Computed values

Within PBEsol ΔSCF on r2SCAN+rVV10 geometries, a surface Ta atom (bonded to 3 N, and to Ru of the adsorbate; level with the adsorbate-free surface's top heavy atom; one of 3 alike) beside reacted RuO4 (split into Ru (on Ta) and 4 × O (on Ta)) on bare θ-TaN(0001), ending in Ta (coverage 1.12 per nm²) (remark: its lab check passed, but had no case like this; the surface is metastable, as it has a lower form; its calibration, in a metal, may not carry over; other products may be lower) is found to have a Ta 4f7/2 core-level binding energy relative to E$_F$ (calibrated against one experimental peak) of 22.75 eV. Within RPBE ΔSCF on r2SCAN+rVV10 geometries, a surface Ta atom (bonded to 2 H and 10 Ta; level with the adsorbate-free surface's top heavy atom; one of 2 alike) beside reacted GeH4 (split into GeH (on Ta) and 3 × H (on Ta)) on clean Ta(110) surface (coverage 0.81 per nm²) (remark: its lab check passed, but had no case like this; other products may be lower) is found to have a Ta 4f7/2 core-level binding energy relative to E$_F$ (calibrated against one experimental peak) of 22.03 eV and a Ta 4f7/2 chemical shift referenced to the substrate's own Ta 4f7/2 line of 0.46 eV.